DFT results

crystal & space group & case & theory & mean atomic volume [Å³/atom] \\
\hline
tetragonal ScInN2 & P-42_1m, #113 & 2/2 SL & HSE & 15.6 \\
orthorhombic ZrRu2SiGe & Pmmn, #59 & 2/2 SL & GGA-PBEsol & 15.8 \\
hexagonal ScAlTe2 & P-6m2, #187 & 2/2 SL & r2SCAN+D3(BJ)-ATM & 26.0 \\
orthorhombic LiBaCaCuO4 & Pmm2, #25 & 2/2 SL & GGA-PBEsol & 13.2 \\
tetragonal CaRhSiN & P4/nmm, #129 & - & GGA-PBEsol & 15.4 \\
trigonal LaScPd2In2 & P-3m1, #164 & - & GGA-PBEsol & 21.5 \\
hexagonal Fe6RuIr & P-6m2, #187 & 1/1 SL & r²SCAN & 10.9 \\
rhombohedral Hf4Ga2BC & R3m, #160 & 1/1 SL & r2SCAN+SOC & 16.8 \\